formula	symmetry	theory	ΔE_mix vs. I4mm WAlBi and I4mm WAlSb [meV per atom]
W2Al2BiSb	Amm2	PET-OMat-S (machine-learned potential)	13.52